First-principles data

An O atom (bonded to 3 In; 3.44 Å from the defect) at interstitial H (charge -1; as a hydroxyl; nearest metals Ga at 2.4 Å, In at 2.8 Å, In at 2.8 Å, Ga at 2.9 Å and Zn at 2.9 Å) in a-InGaZnO4 (low density, 5.53 g/cc) was studied in DFT (r2SCAN) (remark: not checked against measurements; a learned potential made the glass; it may ionize in a larger cell; metals trap two of the electrons, and in HSE06 such forms are almost never as stable as charge +1; includes a lasting rearrangement of the glass; without the cell's charged background, about 0.2 eV higher per unit of positive charge; with the core hole its sign may differ), where its initial-state O 1s core-level shift (CLS) from the mean O binding energy in the defect-free film equals -0.36 eV and its initial-state oxygen 1s core-electron binding energy minus that of the same atom without the defect equals 0.28 eV.